Computed values

* the reaction MoCp2Cl2* + Al(CH3)3* → MoCp2Cl* + Al(CH3)3Cl* on Mo(110): harmonic transition-state theory on rev-vdW-DF2 (remark: this method missed its lab check on barriers; a pose with a barely broken bond is lower; an adsorbate's ring lies on the surface, and has nearly left its metal; the barrier may be far too high, as the path may not begin at the reactant's lowest pose; only an estimate, as no saddle converged) log10 of the backward rate constant in s⁻¹ (300 °C, per site at unit coverages) -11.1